Q: What does HSE06+D3 give for Mo2 Se4 Te2 W1 (#156) ([11$\bar{2}$0] axis strained by +3.6%, remaining dimensions unchanged)?
A: The electron effective mass is 0.54 m₀.

Task: estimate the AK13 result for Ca1 O5 Pb2 (#15).
Answer: electron effective mass 0.36 m₀

Task: estimate the rVV10 result for C10H10O4S2 (P-1) (at 8 GPa) (remark: doubtful).
Answer: electron effective mass 1.79 m₀

Task: estimate the r2SCAN meta-GGA result for Cs2BaCd2Te4 (C2/m) (remark: doubtful).
Answer: electron effective mass 0.28 m₀

Task: estimate the r2SCAN+D3(BJ) result for CBr4 (I-42m).
Answer: electron effective mass 1.23 m₀

Q: What does r2SCAN meta-GGA give for Al1 In1 Te2 (#140) (remark: doubtful: this method may have relaxed the cell to another structure than the given one)?
A: The electron effective mass is 0.40 m₀.

Task: estimate the r2SCAN meta-GGA result for zirconium titanate (#13) ((010) plane strained biaxially by -2%).
Answer: electron effective mass 2.21 m₀

Q: What does r2SCAN+D4 give for C2 Cl3 N1 (#36) (at p = 3 GPa)?
A: The electron effective mass is 1.21 m₀.

Q: What does HSE06 hybrid DFT give for KBe4As3 (P4/mmm)?
A: The electron effective mass is 0.38 m₀.

Task: estimate the AM05 result for C2H6Mg (P21/c) (on the lattice of C2H6Zn).
Answer: electron effective mass 0.59 m₀

Task: estimate the r2SCAN meta-GGA result for Se3 Sn2 Sr1 (#71).
Answer: electron effective mass 0.17 m₀

Task: estimate the DFT (PBEsol) result for Mg1 O2 Zn1 (#156).
Answer: electron effective mass 0.24 m₀

Task: estimate the DFT-LDA result for CsAgAu2Se2 (C2/m) (+1.6% biaxial strain in the (001) plane) (remark: doubtful).
Answer: electron effective mass 0.35 m₀

Task: estimate the r2SCAN meta-GGA result for As2 B1 K3 (#15) (remark: doubtful).
Answer: electron effective mass 0.62 m₀

Q: What does r2SCAN meta-GGA give for B2 In1 N3 (#176) (at p = 2 GPa)?
A: The electron effective mass is 0.29 m₀.

Task: estimate the HSE06+D3 result for TiSHCl (R3m) (-0.8% biaxial strain in the (0001) plane).
Answer: electron effective mass 1.50 m₀

Task: estimate the rVV10 result for As2 Pb1 S4 (#166).
Answer: electron effective mass 0.22 m₀

Task: estimate the r2SCAN meta-GGA result for Ba2 O2 S2 Ti1 (#11).
Answer: electron effective mass 1.97 m₀

Q: What does r2SCAN+D3(BJ) give for nitrogen monosulfide (#14) (remark: doubtful)?
A: The electron effective mass is 2.25 m₀.

Task: estimate the HSE06 hybrid DFT result for Se2 Sr2 Te1 (#139) (at p = 3 GPa).
Answer: electron effective mass 0.32 m₀

Task: estimate the r2SCAN meta-GGA result for In3GaAl2As6 (Cm) (-1.2% biaxial strain in the (001) plane).
Answer: electron effective mass 0.07 m₀

Task: estimate the r2SCAN meta-GGA result for Bi2 O2 Se3 Sr2 (#12) ((001) plane strained biaxially by -1.5%).
Answer: electron effective mass 0.44 m₀

Task: estimate the PBEsol+D3(BJ) result for O6 P4 S1 (#14) (at p = 1 GPa).
Answer: electron effective mass 1.34 m₀

Q: What does r2SCAN meta-GGA give for As1 In2 P1 S6 (#47)?
A: The electron effective mass is 0.68 m₀.

Task: estimate the rVV10 result for Pt1 S6 Zr2 (#12) (at p = 6 GPa) (remark: doubtful).
Answer: electron effective mass 1.39 m₀

Task: estimate the rev-vdW-DF2 result for Ag2 C2 O6 Pb1 (#147) (remark: doubtful).
Answer: electron effective mass 0.71 m₀

Q: What does r2SCAN meta-GGA give for pyrite-type GeN$_{2}$ (#205) (+1% equibiaxial strain in (001), other strain components zero)?
A: The electron effective mass is 0.51 m₀.

Task: estimate the HSE06+D3 result for Br1 Cl3 Sn1 (#31).
Answer: electron effective mass 0.88 m₀

Q: What does PBEsol+D3(BJ) give for As2 S1 Te2 (#10) (remark: doubtful: the gap is so narrow that the bands may be inverted)?
A: The electron effective mass is 0.18 m₀.

Q: What does HSE06 hybrid DFT give for Mg1 P1 Sb1 Sn1 (#24) (at the lattice parameters of MgSnPAs)?
A: The electron effective mass is 0.22 m₀.

Q: What does mBEEF give for S1 Se5 Sn2 Ti1 (#156) (remark: doubtful)?
A: The electron effective mass is 0.49 m₀.

Q: What does DFT (PBEsol) give for Mg2 O8 P2 Sr1 (#148)?
A: The electron effective mass is 0.43 m₀.